DFT results

compound; system; method; remark; initial-state contribution to the O 1s binding energy shift from the average over O atoms in the defect-free film [eV]
amorphous InGaZnO4; O atom (neighbours Zn at 1.90 Å (which has 4 O), Zn at 1.97 Å (5 O), In at 2.11 Å (6 O), Zn at 2.26 Å (5 O)), defect-free, quenched sample 3; r²SCAN; "not checked against measurements; a learned potential made the glass"; -0.65